Calculated properties

crystal, case, method, remark, result
aminated m-HfO2(001) (3.8 μ-NH2 and 3.8 μ-OH per nm²), "MoOCl4 adsorbed, simulation cell cross-section 1.06 nm²", r2SCAN+rVV10, the slab has a lower form, shortest distance from the molecule's Mo to the surface's O 1.93 Å; shortest distance from the molecule's Cl to the surface's Hf 2.76 Å; shortest distance from the molecule's Cl to the surface's H 2.22 Å; elongation of the molecule's most stretched Mo-Cl bond on adsorption 11 %; net Bader charge of the adsorbed molecule -0.32 e
bare Ru(0001), "reaction Ru(EtCp)2 → C14H17Ru* + H* (by C-H scission; Ru(EtCp)2 = bis(ethylcyclopentadienyl)ruthenium) at a full inhibitor layer of p-toluidine (bound by toluidine → C7H8N* + ½ H2; 1.9 per nm²), 1.57 nm² cell, gas at 10 Pa", transition-state theory on rev-vdW-DF2//r2SCAN+rVV10, not checked against measurements; with estimated vibrations, Arrhenius activation energy of the reaction from the adsorbed state (250 °C) 1.46 eV; log10 of the rate constant of the reaction from the adsorbed state in s⁻¹ (250 °C) -1.2; log10 of the reverse rate constant in s⁻¹ (250 °C) 8.5; log10 of the reaction probability per collision (250 °C) -13.3
bare TiN(100), "reaction 2 SiC4H11O3* → SiC4H12O3* + C4H9 + SiHO3* at a full inhibitor layer of butyltrihydroxysilane (bound by Si(nBu)(OH)3 → SiC4H11O3* + ½ H2; 5.6 per nm²), 1.78 nm² cell", rev-vdW-DF2//r2SCAN+rVV10, r2SCAN+rVV10 missed its lab check on layers' densities and losses; other bonds change too, activation barrier 3.18 eV
product state of O-H* + MoOCl4 → O-MoOCl3* + HCl on hydroxylated monoclinic ZrO2(-111) (4.5 bridging OH nm⁻²), "reaction MoOCl3* + H2 → MoHCl3(OH)*, at a gas pressure of 10 Pa, in a 1.33 nm² simulation cell", transition-state theory on HSE06-D3(BJ)//r2SCAN+rVV10, "not checked against measurements; the product can fall back, so it assumes a further step that takes 1 s; with estimated vibrations", "log10 of the net rate per site in s⁻¹, ignoring competing reactions (150 °C) -18.4; log10 of the net rate per site in s⁻¹, ignoring competing reactions (250 °C) -15.7; log10 of the net rate per site in s⁻¹, ignoring competing reactions (350 °C) -15.1; log10 of the net rate per site in s⁻¹, ignoring competing reactions (450 °C) -14.6"
"AlN(0001), with NH2 on three in four of the top Al atoms and NH3 on the rest, carrying the product of Mo(cht)(CO)3 → Mo(cht)(CO)2* + CO", "reaction Mo(cht)(CO)2* + H2 → Mo(cht)(CO)2(H2) (which leaves the surface), 1.00 nm² cell, gas at 10 Pa", transition-state theory on optB88-vdW//r2SCAN+rVV10, not checked against measurements; a higher saddle may lie on the way; an unconfirmed saddle; the polar slab has an unscreened field, "log10 of the net rate per site in s⁻¹, ignoring competing reactions (150 °C) -3.2; log10 of the net rate per site in s⁻¹, ignoring competing reactions (250 °C) -1.8; log10 of the net rate per site in s⁻¹, ignoring competing reactions (350 °C) -0.8; log10 of the net rate per site in s⁻¹, ignoring competing reactions (450 °C) -0.1"
clean Cu(111), "reaction Ru(tmm)(CO)3 → Ru(tmm)(CO)2* + CO* (Ru(tmm)(CO)3 = tricarbonyl(trimethylenemethane)ruthenium) at a full inhibitor layer of (dimethylamino)dimethyl(octyl)silane (bound by SiMe2(nOct)(NMe2) → SiC12H28N* + ½ H2; 1.3 per nm²), simulation cell cross-section 1.48 nm²", r2SCAN+rVV10, "not checked against measurements; the inhibitors move aside, over an unknown barrier", reaction energy (from the separated reactants to the adsorbed products) -0.82 eV
a-Al2O3 with a surface OH coverage of 7.2 per nm², "reaction O-H* + GaCl3 → O-GaCl2* + HCl at a full inhibitor layer of aniline (bound by aniline + OH* → C6H6N* + H2O; 4.5 per nm²), at a gas pressure of 10 Pa, in a 1.11 nm² simulation cell", transition-state theory on ωB97M-V//r2SCAN+rVV10, "not checked against measurements; from a constrained structure, not a true saddle; one patch of a glass that a learned potential made; the slab has a lower form; the top may be a constrained point on the way into the layer; with estimated vibrations", "log10 of the net rate per site in s⁻¹, ignoring competing reactions (150 °C) -10.9; log10 of the net rate per site in s⁻¹, ignoring competing reactions (250 °C) -9.3; log10 of the net rate per site in s⁻¹, ignoring competing reactions (350 °C) -8.1"
clean W(110), "Mo(C6H6)2 adsorbed on a full inhibitor layer of butanethiol (bound by BuSH → C4H9S* + ½ H2; 6.1 per nm²), less one molecule per cell,, at a gas pressure of 10 Pa, in a 1.48 nm² simulation cell", transition-state theory on optB88-vdW//r2SCAN+rVV10, not checked against measurements; a structure isn't fully relaxed; the reference layer relaxed to a lower form; with estimated vibrations, "log10 of the equilibrium fractional coverage by the intact molecule, ignoring reactions (250 °C) -7.0"
w-CoO(0001) with a bridging OH density of 5.7 × 10¹⁴ cm⁻² (Co native oxide model), "reaction HfCp(NMe2)3 → Hf(C5H5)(NMe2)2* + NMe2* (HfCp(NMe2)3 = (cyclopentadienyl)tris(dimethylamido)hafnium), at a gas pressure of 10 Pa, in a 1.40 nm² simulation cell", transition-state theory on r2SCAN+rVV10, this method missed its lab check on sticking probabilities; a lower path may exist; includes a rearrangement of the surface; with estimated vibrations, log10 of the prefactor of the reaction from the adsorbed state in s⁻¹ (250 °C) 13.1; log10 of the rate constant of the reaction from the adsorbed state in s⁻¹ (250 °C) 7.1
"La2O3(0001) (hexagonal, hydroxylated, 10.0 OH/nm²)", "reaction O-H* + Ru(tmm)(CO)3 → O-Ru(CO)3(tmm·H)* (Ru(tmm)(CO)3 = tricarbonyl(trimethylenemethane)ruthenium), at a gas pressure of 10 Pa, in a 1.20 nm² simulation cell", transition-state theory on rev-vdW-DF2//r2SCAN+rVV10, "this method missed its lab check on sticking probabilities; includes a rearrangement of the surface; the product can fall back, so it assumes a further step that takes 1 s; the saddle may be that of another motion; the slab has a lower form; the surface has many forms, and lower ones may exist; with estimated vibrations", "log10 of the net rate per site in s⁻¹, ignoring competing reactions (150 °C) -14.1; log10 of the net rate per site in s⁻¹, ignoring competing reactions (250 °C) -14.3; log10 of the net rate per site in s⁻¹, ignoring competing reactions (350 °C) -14.4; log10 of the net rate per site in s⁻¹, ignoring competing reactions (450 °C) -14.5"
"amorphous WO3 with 4.1 OH per nm² (a model of tungsten's native oxide), carrying the product of O-H* + Mo(NMe2)4 → O-Mo(NMe2)3* + HNMe2", "H2 adsorbed, at a gas pressure of 10 Pa, in a 1.46 nm² simulation cell", transition-state theory on optB88-vdW//r2SCAN+rVV10, not checked against measurements; one patch of a glass that a learned potential made; the precursor's own reaction is doubtful, "log10 of the equilibrium fractional coverage by the intact molecule, ignoring reactions (250 °C) -7.3"
"Si(100)-(2×1), with one OH and one H on each dimer, and every OH on the same side of the row", "methoxo(methyl)bis(methylcyclopentadienyl)hafnium adsorbed, 1.18 nm² cell", transition-state theory on HSE06-D3(BJ)//r2SCAN+rVV10, not checked against measurements, Arrhenius activation energy of molecular desorption (250 °C) 1.00 eV; log10 of the rate constant of molecular desorption in s⁻¹ (150 °C) 8.2; log10 of the rate constant of molecular desorption in s⁻¹ (250 °C) 10.5; log10 of the rate constant of molecular desorption in s⁻¹ (350 °C) 12.0; log10 of the rate constant of molecular desorption in s⁻¹ (450 °C) 13.1
a-InGaZnO4 with a surface OH coverage of 6.9 per nm², "reaction [C6H6N]* + Ru(tmm)(CO)3 → [C6H6N]Ru(tmm)(CO)2* + CO (Ru(tmm)(CO)3 = tricarbonyl(trimethylenemethane)ruthenium) at a full inhibitor layer of aniline (bound by aniline + OH* → C6H6N* + H2O; 4.3 per nm²), at a gas pressure of 10 Pa, in a 1.16 nm² simulation cell", transition-state theory on rev-vdW-DF2//r2SCAN+rVV10, "not checked against measurements; from a constrained structure, not a true saddle; one patch of a glass that a learned potential made; the final products' energy is unknown; the slab has a lower form; with estimated vibrations", "log10 of the net rate per site in s⁻¹, ignoring competing reactions (150 °C) -43.6; log10 of the net rate per site in s⁻¹, ignoring competing reactions (250 °C) -35.4; log10 of the net rate per site in s⁻¹, ignoring competing reactions (350 °C) -29.8"
disordered RuO2 adlayer on Ru(0001) with surface OH coverage of 3.8 per nm² (model of native RuOx on Ru), "reaction C2H3O2* + H2O → AcOH + OH* at a full inhibitor layer of acetic acid (bound by AcOH + OH* → C2H3O2* + H2O; 3.8 per nm²), at a gas pressure of 10 Pa, in a 1.57 nm² simulation cell", transition-state theory on optB88-vdW//r2SCAN+rVV10, r2SCAN+rVV10 missed its lab check on layers' densities and losses; a structure isn't fully relaxed; its electronic state is in doubt; one patch of a glass that a learned potential made; other bonds change too; with estimated vibrations, log10 of the reverse rate constant in s⁻¹ (250 °C) 12.2; Arrhenius activation energy of desorption of the gaseous product (250 °C) 0.94 eV; log10 of the rate constant of desorption of the gaseous product in s⁻¹ (250 °C) 8.9
clean molybdenum (110) versus OH-terminated amorphous InGaZnO4 (6.9 OH/nm²), "initial uptake of bis(ethylbenzene)molybdenum with no inhibitor, under 10 Pa of precursor", transition-state theory on optB88-vdW//r2SCAN+rVV10 (no better than guessing on published processes), "r2SCAN+rVV10 missed its lab check on sticking probabilities; first steps on ideal surfaces, not a film's selectivity; one patch of a glass that a learned potential made; the slab has a lower form; this approach missed its lab check on selectivity; uptake on InGaZnO4 may be too low; uptake on Mo(110) may be too high", log10 of the uptake rate on Mo(110) over that on InGaZnO4 (350 °C) 4.6
α-cristobalite SiO2(101) slab terminated with OCH3 at 4.9 groups/nm², "reaction OMe* + MoCl5 → Cl* + MoCl4(OMe), at a gas pressure of 10 Pa, in a 1.63 nm² simulation cell", transition-state theory on r2SCAN+rVV10, "this method missed its lab check on sticking probabilities; an approximate top, which may be no true saddle; with estimated vibrations", Arrhenius activation energy of the reaction from the adsorbed state (250 °C) 1.23 eV; log10 of the prefactor of the reaction from the adsorbed state in s⁻¹ (250 °C) 11.5; log10 of the rate constant of the reaction from the adsorbed state in s⁻¹ (250 °C) -0.3; log10 of the reverse rate constant in s⁻¹ (250 °C) 0.5; log10 of the reaction probability per collision (250 °C) -11.1